Calculated properties

compound; method; remark; activation energy for migration of the Ga–vacancy pair on Ir sites [eV]
diffusion of Ga through the fcc Ir lattice; r2SCAN meta-GGA; this method missed its lab check; 2.41